Computed values

r²SCAN predicts that CuCoPtS4 [Imma, #74] (T = 600 K) has a frequency below which heat is carried (50%) of 54 cm-1 and a frequency below which heat is carried (90%) of 116 cm-1.
r²SCAN predicts that wurtzite beryllium oxide [P63mc, #186] (T = 600 K) has a frequency below which heat is carried (50%) of 400 cm-1 and a frequency below which heat is carried (90%) of 570 cm-1.
r2SCAN+U gives NiFe2(PO4)3 [R-3c, #167] (T = 600 K) a frequency below which heat is carried (50%) of 56 cm-1 and a frequency below which heat is carried (90%) of 185 cm-1.
r2SCAN+rVV10 gives MnPt3Se8 [R-3m] (at 300 K) a frequency below which heat is carried (50%) of 47 cm-1 and a frequency below which heat is carried (90%) of 84 cm-1.
r²SCAN predicts that δ-Pd2Al3 (T = 300 K) has a frequency below which heat is carried (50%) of 59 cm-1 and a frequency below which heat is carried (90%) of 116 cm-1.
r²SCAN gives ScAl(BO3)2 [R-3, #148] (T = 300 K) a frequency below which heat is carried (50%) of 138 cm-1 and a frequency below which heat is carried (90%) of 314 cm-1.
r²SCAN gives Bi2ZnO6 [P-31m, #162] (T = 300 K) a frequency below which heat is carried (50%) of 57 cm-1 and a frequency below which heat is carried (90%) of 290 cm-1.
r²SCAN predicts that wurtz-stannite Cu2CdSiSe4 (T = 300 K) has a frequency below which heat is carried (50%) of 27 cm-1 and a frequency below which heat is carried (90%) of 53 cm-1.